With r2SCAN on HSE06 geometries, we obtain for Tc on Si's site in α-quartz SiO2 in P3221 (charge +1, spin 1, about C2 symmetry, nucleus: O with 2 Si at 1.60 to 1.62 Å, 3.53 Å from the atom with the most spin, mean of 2 alike) a quadrupole coupling eQVzz/h of ¹⁷O of -5.03 MHz and a net spin on the atom (in its Voronoi cell) of 0.002 electrons.
Calculations on the NbOI2-type NbOBr2 monolayer (at +2% strain along the metal-oxygen chain axis with the other axis held, uniform polarization reversal at fixed lattice, at the transition state) with r2SCAN+rVV10 (remark: not checked against measurements) yield a shortest Nb-O distance (Nb with 6 neighbors) of 1.80 Å, a longest Nb-O distance (Nb with 6 neighbors) of 2.15 Å, a shortest Nb-Br distance (Nb with 6 neighbors) of 2.58 Å and a longest Nb-Br distance (Nb with 6 neighbors) of 2.68 Å.
Calculations on S replacing O near the interface of amorphous HfO2 on a single MoS2 layer (0.9 Å into the amorphous HfO2 from interface 2, at a site bonded to 3 Hf, Fermi level at the VBM of monolayer MoS2, against orthorhombic S8 and O2 molecules) with r2SCAN+rVV10 (remark: one site in one model; a nearby site is lower; a lower state of another sort isn't counted; includes a wider rearrangement of the stack; not checked against measurements) yield a formation energy (charge +2) of 0.37 eV.
Calculations on the reaction MoCp(CO)2(NO)* → MoCp(CO)2* + NO* on Mo(321) precovered with 10.8 O per nm² (lateral cell area: 1.67 nm²) with r2SCAN+rVV10//rev-vdW-DF2 (remark: the same calculation in rev-vdW-DF2 missed its lab check on clean surfaces' barriers) yield an activation barrier from the adsorbed reactant of 0.70 eV and an energy of the transition state relative to the gas-phase reactant of -2.94 eV.